{"formula": "OH-terminated amorphous SiO2 (4.1 OH nm⁻²)", "case": "C atom (in a molecule with no bond to the surface; bonded to 3 H and C; one of 2 alike) of intact adsorbed Hf(MeCp)2Me(OMe), surface concentration Γ = 0.69 nm⁻²", "xc": "r2SCAN+rVV10", "remark": "one small patch, and a learned potential made the glass; the surface is metastable, as it has a lower form", "length of the C–H bond [Å]": 1.09, "interatomic distance between bonded C atoms [Å]": 1.49, "perpendicular height above the outermost heavy atom of the adsorbate-free substrate [Å]": 2.2}
{"formula": "bare Mo(110)", "case": "C atom (bonded to H and 2 C, and to Mo of the surface; C-C 1.44 to 1.47 Å, C-surface Mo 2.15 Å) of intact adsorbed thiophene, coverage 0.89 per nm²", "xc": "r2SCAN+rVV10", "remark": "at best metastable, as a reacted form is lower", "length of the C–H bond [Å]": 1.08, "perpendicular height above the outermost heavy atom of the adsorbate-free substrate [Å]": 2.2}
{"formula": "Ru(0001) with one hcp-bound O atom per four top-layer Ru atoms (2×2 periodicity)", "case": "C atom (bonded to H, 2 C and Ru; one of 5 alike) of intact adsorbed (2,4-dimethylpentadienyl)(ethylcyclopentadienyl)ruthenium, surface concentration Γ = 0.99 nm⁻²", "xc": "r2SCAN+rVV10", "length of the C–H bond [Å]": 1.09, "interatomic distance between bonded C atoms [Å]": 1.42, "length of the C–Ru bond [Å]": 2.21, "perpendicular height above the outermost heavy atom of the adsorbate-free substrate [Å]": 2.7}
{"formula": "OH-terminated amorphous HfO2 (6.7 OH nm⁻²)", "case": "C atom (bonded to 2 H, N and C; one of 3 alike) of intact adsorbed NEt3, surface concentration Γ = 0.84 nm⁻²", "xc": "r2SCAN+rVV10", "remark": "one small patch, and a learned potential made the glass", "length of the C–H bond [Å]": 1.09, "length of the C–N bond [Å]": 1.48, "interatomic distance between bonded C atoms [Å]": 1.52, "perpendicular height above the outermost heavy atom of the adsorbate-free substrate [Å]": -0.9}
{"formula": "OH-terminated amorphous Al2O3 (7.2 OH nm⁻²)", "case": "C atom (bonded to H, O and 2 C) of intact adsorbed iPrOH, surface concentration Γ = 0.90 nm⁻²", "xc": "r2SCAN+rVV10", "remark": "one small patch, and a learned potential made the glass; the surface is metastable, as it has a lower form", "length of the C–H bond [Å]": 1.09, "length of the C–O bond [Å]": 1.47, "interatomic distance between bonded C atoms [Å]": 1.51, "perpendicular height above the outermost heavy atom of the adsorbate-free substrate [Å]": 0.5}
{"formula": "pristine p(2×2)-reconstructed Si(100) with buckled dimers", "case": "C atom (bonded to 3 H and C; C-C 1.53 Å; one of 2 alike) of intact adsorbed AlEt3, surface concentration Γ = 0.85 nm⁻²", "xc": "r2SCAN+rVV10", "remark": "at best metastable, as a reacted form is lower", "length of the C–H bond [Å]": 1.10, "perpendicular height above the outermost heavy atom of the adsorbate-free substrate [Å]": 1.9}